compound; symmetry; functional; result; experiment
tetragonal Ir₄Ge₅; P4̄c2; PBEsol; magnetization M 0.00 μB/atom; -
HgTiTeO6; Pna21; r2SCAN; "modulus of rigidity 56 GPa; E-modulus 143 GPa"; -
VO(SO4); Cc; r2SCAN+U+rVV10; "density 3.40 g/cm³; energy relative to competing phases -33 meV atom⁻¹"; VO(SO4) (α, P4/n): density = 3.36 g/cm³ (powder, X-ray density)
orthorhombic Sc₂GeO₅; Pnma; HSE06; formation energy -2.94 eV per atom; -